| Crystal | Space group | System | Method | Remark | Result |
|---|---|---|---|---|---|
| AlN(10-10) surface with each top-layer Al capped by one NH2 and each top-layer N by one H | - | band of the antisymmetric N-H stretch of weakly hydrogen-bonded NH2 bonded to Al and Hf (one mode per cell) at the reacting site after the step N-H* + Hf(NMe2)4 → N-Hf(NMe2)3* + HNMe2, slab model with a cell area of 0.9 nm² | DFT-PBEsol | not checked against measurements; the product may have lower forms | infrared band strength per cell for out-of-plane polarisation 2.7 km/mol |
| platinum | Fm-3m | substitutional Ta on the Pt site at the (111) intrinsic stacking fault | DFT-r2SCAN | not checked against measurements | ΔE_seg (site adjacent to the fault plane, nearest position, negative = segregation favored) -0.077 eV; E_seg at the most stable site near the fault, negative for binding -0.079 eV |
| interstitial oxygen in amorphous indium gallium oxide (In:Ga = 1:5) | - | site relaxing to a peroxide at q = 0, d(O–Ga) = 1.88 Å and d(O–In) = 2.13 Å on the first O, d(O–Ga) = 1.96, 1.98 Å on the second | DFT-HSE06 | a learned potential made the glass; not checked against measurements, and a related check on crystals missed; a single hole may be bound too weakly; one site in one model | correlation energy U -0.25 eV |
| amorphous mixed oxide of indium, gallium and zinc in the atomic proportions 3:1:2 | - | Zn atom (neighbours O at 1.91, 1.93, 1.98 and 1.99 Å; nearest metal In at 3.00 Å), defect-free quenched configuration #2 | DFT-r2SCAN | not checked against measurements; a learned potential made the glass | ΔE_B(Zn 1s, initial state) with respect to the pristine-film Zn average -0.11 eV |
| OCHCHCO adsorbate on Co(0001) | - | - | rev-vdW-DF2 | - | shortest adsorbate-to-substrate O–Co bond distance 1.98 Å; shortest adsorbate-to-substrate C–Co bond distance 1.86 Å; intramolecular O–C bond length of the adsorbed species 1.34 Å; longest C-C bond length in the adsorbate 1.43 Å; intramolecular C–H bond length of the adsorbed species 1.10 Å |
| Li at an Ta site in a-Ru50Ta50 | - | mean value over the sites sampled | DFT-r2SCAN | a learned potential made the glass | net atomic charge of Li from Bader analysis 0.83 e; V_Bader(Li) 3.1 Å³; magnetic moment on Li 0.0 μB; shortest interatomic distance from Li 2.59 Å |
| hexagonal gallium nitride | - | silicon-vacancy pair (Si_Ga–Vac_Ga), charge -1, spin 1/2, about C1 symmetry, nucleus: N with 4 Ga at 1.95 to 1.96 Å, 2.97 Å from the atom with the most spin | r2SCAN on HSE06 geometries | - | ¹⁴N quadrupole coupling constant e²qQ/h 0.07 MHz; Voronoi atomic spin population ρ 0.038 electrons |
| the gas-phase dissociation GaOF⁻ → GaO⁻ + F | - | - | ωB97M-V//ωB97X-D3(BJ) | not checked against measurements | ΔE_diss(0 K) 3.82 eV |
| amorphous SiO2 with 4.1 OH/nm² | - | reaction Ru(chd)(CO)3 → Ru(chd)(CO)2* + CO (Ru(chd)(CO)3 = tricarbonyl(1,3-cyclohexadiene)ruthenium) at a full inhibitor layer of (dimethylamino)trimethylsilane (bound by SiMe3(NMe2) + H* → SiC3H9* + C2H7N; 2.8 per nm²), less one molecule per cell,, 1.45 nm² periodic slab model | r2SCAN+rVV10 | not checked against measurements; a product has no bond to the surface, and might desorb; one patch of a glass that a learned potential made; the slab has a lower form | ΔE_rxn (separated reactants → adsorbed products) 0.88 eV; ΔE_r for non-interacting reactants going to non-interacting products 1.11 eV |
| gas-phase reaction [SnMe2]2 → 2 SnMe2 | - | - | ωB97M(2)//PBE0-D3(BJ) | - | enthalpy of dissociation at 298 K 122.9 kJ mol⁻¹ |
| aqueous Ti(OH)3-OTi(OH)3 + H2O2 reaction (Ti–O cleaved, etchant O–O bond preserved, TiO2 cluster model) | - | microsolvated by 3 extra waters, 1 mol/L etchant, metal binds the entering ligand first | r2SCAN-D4/SMD//B3LYP-D4 | this method missed its lab check; includes the metal's uptake of water; the metal may hold too few waters; forms with a further bridge, which can be much lower, were left out | Gibbs free energy of the third intermediate (bond intact, new non-water ligand on the metal) relative to the separated reactants at 25 °C -44.1 kJ mol⁻¹; G_rel of the 4th TS (H transfer, 25 °C, zero at separated reactants) -8.7 kJ mol⁻¹; Gibbs energy of the fourth intermediate relative to the separated reactants (with the bond whole and a new group other than water on the metal, 25 °C) -25.4 kJ/mol; free energy of TS5 (Ti-O bond breaking) at 25 °C with respect to the separated reactants 3.5 kJ mol⁻¹; Gibbs free energy of the product complex relative to the separated reactants at 25 °C -23.8 kJ mol⁻¹ |
| the aqueous oxidation of the Si-Si bond of Si(SiH3)2(OH)-SiH3 (a cluster model of silicon) by HO2⁻ | - | 6 further explicit waters, etchant at 1 mol/L, multistep oxidation | ωB97M-V/C-PCM//B3LYP-D4 | this method missed its lab check | effective activation Gibbs energy at 25 °C (maximum rise above the lowest preceding minimum, reactants included) 33.5 kJ mol⁻¹; log10 of the per-bond transition state theory rate in s⁻¹ at 25 °C in 1 M etchant 6.9 |
| InGaZnO4 (amorphous) | - | O atom (bonded to 2 In and 2 Zn; 2.65 Å from the defect) at interstitial H (charge -1; as a hydroxyl; nearest metals In at 2.6 Å, Zn at 2.6 Å, Ga at 2.7 Å, In at 2.7 Å and In at 2.7 Å) | HSE06 on r2SCAN geometries | such values missed their lab check; a learned potential made the glass; metals trap two of the electrons, and in HSE06 such forms are almost never as stable as charge +1 | ¹⁷O quadrupole coupling constant (C_Q) -3.04 MHz |
| LiNbO3-type lithium tantalate | - | boron-for-oxygen substitution | DD-RSH-CAM | - | transition level (+3/-1) above E_v 5.43 eV; transition level (+3/-1) below E_c 1.19 eV; transition level (-1/-3) above E_v 5.47 eV; transition level (-1/-3) below E_c 1.15 eV |
| wurtzite AlN with Gd on 41.7% of the cation sites | - | stress-free, one quasi-random Al28Gd20N48 cell, single domain | r2SCAN+rVV10 | not checked against measurements | elastic constant C11 215 GPa; elastic constant C12 116 GPa; elastic constant C13 118 GPa; elastic constant C33 210 GPa; elastic constant C44 59 GPa |
| clean Mo(110) | - | reaction HfCl4 → HfCl3* + Cl* at a full inhibitor layer of butanal (bound by butanal → C4H7O* + ½ H2; 5.9 per nm²), 1.54 nm² periodic slab model | r2SCAN+rVV10 | includes a rearrangement of the surface | TS bond length of the reacting Hf–Cl pair 3.29 Å; TS bond length of the reacting Cl–Mo pair 3.94 Å |
| silicon atom replacing aluminum at the Σ3 [1-10](111) symmetric tilt grain boundary in IrAl of CsCl type | - | substitutional at the most compressed Al site, one solute per 0.62 nm² | DFT-r2SCAN | not checked against measurements | solute segregation energy, referenced to a substitutional site in bulk IrAl (negative values favour segregation) -1.06 eV |
| the reaction chain-C6* → 2 CCC* on Ru/Si-terminated CsCl-type RuSi(110) | - | chain-C6: a chain of bare carbon atoms | r2SCAN+rVV10//rev-vdW-DF2 | the same calculation in rev-vdW-DF2 missed its lab check | activation energy from the adsorbed reactant 1.47 eV |
| H-transfer step from adsorbed SiHI3 to the Cu(111) surface, SiHI3* → SiI3* + H* | - | - | optB88-vdW//rev-vdW-DF2 | the same calculation in rev-vdW-DF2 missed its lab check; it probably has a faster way to split; no saddle was found on the path; further bonds break past the saddle | maximum energy along the proposed reaction path, relative to the adsorbed reactant 0.19 eV; apparent barrier along the proposed path, referenced to the gas-phase reactant -0.74 eV |
| alpha-alumina | - | vacant Al lattice site, q = -3, defect density 1×10²⁰ cm⁻³, without phonon-carrier scattering | HSE06 (partly with r2SCAN force constants) + T-matrix and Boltzmann transport | the same calculation in r2SCAN missed its lab check on dopants that give free carriers; the defect's scattering is probably a little low; the change in the bonds probably reaches beyond the atoms calculated; a lower structure may have been missed; this charge state may not be the stable one | lattice thermal conductivity perpendicular to the c axis at 300 K 28.0 W/m·K; lattice thermal conductivity along the c axis at 300 K 28.7 W/m·K |
| wurtzite GaN with Mg on 16.7% of the cation sites and Hf on 16.7% of the cation sites | - | (0001) film at +2% biaxial strain, one quasi-random Ga32Mg8Hf8N48 cell | r2SCAN+rVV10 | - | Ga effective coordination number 3.9; d_mean(Ga), bond length 1.970 Å; Mg effective coordination number 4.0; d_mean(Mg), bond length 2.085 Å; Hf effective coordination number 4.0; d_mean(Hf), bond length 2.058 Å |
| gaseous tris(diethylamido)gallium (Ga(NEt2)3) | - | C atom (bonded to 2 H, N and C; one of 6 alike), free molecule | r2SCAN ΔSCF on r2SCAN+rVV10 geometries | its lab check passed, but lacked some of these elements | C 1s BE (vs. E_vac, one-point calibration to experiment) 290.86 eV; C 1s CLS relative to C coordinated to 4 H in an isolated CH4 molecule 0.02 eV; C 1s BE shift, initial-state part (reference: C bonded to 4 H in gas-phase CH4) 1.10 eV; C 1s BE shift due to final-state effects, referenced to C with 4 bonded H neighbors in CH4 vapor -1.08 eV |
| reaction Ru(EtCp)* + H* → Ru* + EtCpH* on Ru(10-11) | - | EtCpH: 1-ethylcyclopentadiene | harmonic transition-state theory on r2SCAN+rVV10//rev-vdW-DF2 | the same calculation in rev-vdW-DF2 missed its lab check on barriers; the saddle is only one stage's, and another may be higher; DFT didn't follow the whole path | common logarithm of the rate constant of the forward reaction in s⁻¹ per site, at 200 °C and unit coverages -14.0; common logarithm of the rate constant of the forward reaction in s⁻¹ per site, at 300 °C and unit coverages -9.5; common logarithm of the rate constant of the forward reaction in s⁻¹ per site, at 400 °C and unit coverages -6.4; log10 of the backward rate constant in site⁻¹ s⁻¹ at 300 °C and unit coverages -3.7 |
| gaseous Nb(NEt2)3 | - | name: tris(diethylamido)niobium | ωB97M-V//ωB97X-D3(BJ) | - | ΔE_relax (cation, neutral geometry → rearranged cation geometry) -0.69 eV |
| CHC adlayer on the Si/Ti-terminated C54-TiSi2(131) surface (a < b < c) | - | periodic surface cell of 1.11 square nanometres | RPBE//rev-vdW-DF2 | not checked against measurements | mean formation energy per adsorbate at 0.9 per nm², against CH4(g) and H2(g) 3.16 eV; mean formation energy per adsorbate at 1.8 per nm², against CH4(g) and H2(g) 3.15 eV; mean formation energy per adsorbate at 2.7 per nm², against CH4(g) and H2(g) 3.26 eV; mean formation energy per adsorbate at 4.5 per nm², against CH4(g) and H2(g) 3.43 eV; mean formation energy per adsorbate at 5.4 per nm², against CH4(g) and H2(g) 3.53 eV |
| clean W(110) | - | MoO2Cl2 adsorbed on a full inhibitor layer of butanal (bound by butanal → C4H7O* + ½ H2; 4.0 per nm²), less one molecule per cell,, 1.48 nm² periodic slab, gas held at 10 Pa | transition-state theory on r2SCAN+rVV10 | not checked against measurements; with estimated vibrations | log10 of the equilibrium fractional coverage by the intact molecule at 400 °C, ignoring reactions 0.0 |
| cyclo[C(CHCH2)CHCHCHCH]* + * → cyclo[C(CHCH)CHCHCHCH]* + H* over Rh(111) | - | - | rev-vdW-DF2 | not checked against measurements | reaction energy with each species adsorbed separately 0.00 eV |
| one gallium atom incorporated on the aluminum sublattice of RuAl at 4.2 Å below the Al/Ru-terminated (110) face | - | - | rev-vdW-DF2 | - | Ga height above the topmost atoms of the clean surface -4.21 Å; off-center displacement of Ga 0.00 Å; closest gallium–ruthenium contact distance 2.58 Å; closest gallium–aluminum contact distance 3.00 Å; partial charge on Ga from Bader analysis 0.41 e; maximum relaxation distance of any host atom 0.02 Å |
| CH3C(CH)N adsorbate on Ni(111) | - | - | rev-vdW-DF2 | this method missed its lab check | formation energy relative to CH4(g), NH3(g) and H2(g) 2.92 eV |
| capture of a free electron by vapor-phase Al(SH)2 with dissociation to Al(SH)⁻ + SH | - | - | CCSD(T)//ωB97X-D3(BJ) | not checked against measurements | 0 K thermochemical threshold energy 1.93 eV |
| diamond cubic Si | Fd-3m | Rh on Si's site, in its lowest form at each charge | DD-r2SCAN | - | lowest eigenvalue of the elastic dipole tensor in charge state 0 (positive for lattice expansion) -5.5 eV; middle principal value of the elastic dipole tensor P_ij at q = 0 (positive = expands the crystal) -4.7 eV; largest principal value of the elastic dipole tensor in charge state 0 (positive for lattice expansion) 3.3 eV |
| gaseous C2H8OSi (SMILES COC[SiH3]) | - | from the crystal with space group Pna21, 8 formula units per primitive cell | rev-vdW-DF2 | - | total dipole moment μ_tot 1.52 D; Si-C bond length (avg.) 1.895 Å |